At the DFT (PBEsol) level, NbTiSr$_2$O$_6$ (P4/mmm) shows a lowest Γ-point phonon frequency excluding acoustic modes (imaginary reported as negative) of -80.56 cm⁻¹.

According to DFT (PBEsol), GaBP$_2$ (P3m1) has a lowest Γ-point phonon frequency excluding acoustic modes (imaginary reported as negative) of 114.6 cm⁻¹.

According to DFT (PBE), a two-dimensional (2D) nanosheet of hafnium disulfide has a lowest Γ-point phonon frequency excluding acoustic modes (imaginary reported as negative) of 146.3 cm⁻¹.

At the MACE-MPA-0 (machine-learned potential) level, lithium niobate (P4mm) (shear strain of +1.12% between the [001] and [110] directions) shows a lowest Γ-point phonon frequency excluding acoustic modes (imaginary reported as negative) of 185.8 cm⁻¹.